[HSE06 on r2SCAN geometries] reconstructed OH-terminated a-InGaZnO4 surface, recoil ejection of H from the surface, PKA: outermost H with 1 H–O bond to the surface, direction: outward normal, cell: 1.16 nm², temperature: 0 K (remark: not checked against measurements; a learned potential made the glass): frozen-atom removal energy (to take neutral H far away with every atom frozen) = 5.18 eV
[PBEsol on r2SCAN geometries] initially bare cubic TaN(100), then modified (N replaced by 3 F: 1.3 per nm²), recoil ejection of F from the surface, kick along the outward normal to the F atom, which has 1 F-Ta bond to the surface and is outermost, 0.77 nm² cell at 0 K (remark: not checked against measurements): frozen-atom removal energy (to take neutral F far away with every atom frozen) = 6.30 eV